Computed values

* amorphous Ge5Se95: r2SCAN+rVV10 (remark: a learned potential made the glass) density 4.189 g/cm³, mean coordination 2.10, formation energy 0.0504 eV/atom
* Al<sub>0.57</sub>La<sub>0.22</sub>Hf<sub>0.21</sub>O<sub>1.17</sub>N<sub>0.29</sub> glass: r2SCAN+rVV10 (remark: a learned potential made the glass) density 5.542 g/cm³, Young's modulus 130 GPa, mean coordination of the cations 5.17, mean bond length 2.091 Å, formation energy -3.02 eV/atom
* HfO<sub>2</sub>–SrO–TiO<sub>2</sub>–Al<sub>2</sub>O<sub>3</sub> glass (74.6 mol% HfO<sub>2</sub>, 13.5 mol% SrO, 8.3 mol% TiO<sub>2</sub>, 3.6 mol% Al<sub>2</sub>O<sub>3</sub>): r2SCAN+rVV10 (remark: a learned potential made the glass) density 8.017 g/cm³, Young's modulus 131 GPa, mean coordination of the cations 6.24, mean bond length 2.152 Å, formation energy -3.64 eV/atom
* SiO<sub>2</sub>–B<sub>2</sub>O<sub>3</sub> glass (93 mol% SiO<sub>2</sub>, 7 mol% B<sub>2</sub>O<sub>3</sub>): r2SCAN+rVV10 (remark: a learned potential made the glass) density 2.155 g/cm³, Young's modulus 61.1 GPa, mean coordination of the cations 3.86, mean bond length 1.595 Å, formation energy -2.92 eV/atom